Simulation summary

Compound  Functional  Remark  Result
Tl(0001) on LiGaO2(100) (β-NaFeO2 structure)  r2SCAN+rVV10 with HSE06 band edges  -  barrier height ΦBn 0.61 eV
ScCu2Ga on AlGaSb2(001)  r2SCAN with HSE06 band edges  this method failed its lab check  barrier height ΦBn 0.34 eV; barrier height ΦBp 0.50 eV
β-Ga2O3(100)/Hf2Cu interface  r2SCAN with HSE06 band edges  this method failed its lab check  barrier height ΦBn -0.09 eV
Ti0.9Sc0.1O1.95 on GaAs  r2SCAN with hybrid band edges  a learned potential made the glass; this method failed its lab check  conduction band offset (CBO, the insulator minus the semiconductor) 0.78 eV
1L-BiOBr on an Ag(100) electrode  r2SCAN+rVV10 with HSE06 band edges  this method failed a lab check: a barrier's change between two contacts, against spectra  barrier height ΦBn -0.578 eV
P4/mmm TaRu(101) on R-3m GeSb2Te4(0001)  r2SCAN+rVV10 with HSE06 band edges  this method failed a lab check: a barrier's change between two metals on one substrate  barrier height ΦBn 0.00 eV; barrier height ΦBp 0.13 eV
Pbcn FeAl3Si2(001) on Pna21 BiInO3(110)  r2SCAN+rVV10 with HSE06 band edges  this method failed a lab check: a barrier's change between two metals on one substrate  barrier height ΦBn 0.88 eV
Al0.8Si0.2N1.07 on 1L-WSe2  r2SCAN with hybrid band edges  a learned potential made the glass; this method failed its lab check  conduction band offset (CBO, the insulator minus the semiconductor) 1.448 eV